DFT results

We ran r²SCAN on N2 Rb1 (I4/mmm, No. 139) (-0.75% (100) biaxial strain) and found that its volume is 21.3 Å³ per atom.
We ran GGA-PBE on Ag2 Au1 Ti1 (P4/mmm, No. 123) (remark: doubtful: it includes the strain energy of another functional's geometry) and found that its formation energy is 0.03 eV per atom.